DFT results

1. Sn4Ta4TeSe3 (space group I4mm), +2% biaxial strain in the (001) plane: rVV10 volume per atom 25 Å^3/atom
2. Sc2YAs3 (space group #139): vdW-DF3-opt1 volume per atom 21 Å^3/atom
3. TiMg2O4 (space group #74), (010) in-plane biaxial strain of -1.6%: hybrid DFT (HSE06) a-axis length 5.778 Å, unit-cell parameter b 12.17 Å, unit-cell parameter c 8.313 Å, volumetric mass density 3.648 g cm⁻³, avg. NN distance rNN 1.888 Å, minimum first-shell coordination distance d_min of Ti 1.794 Å [measured: unstrained TiMg2O4 (cubic, Fd-3m): density 3520 kg/m³]
4. Al2V2FeMn3 (space group #69): PBEsol+SOC (remark: doubtful) total magnetic moment per atom 0.4 μ_B/atom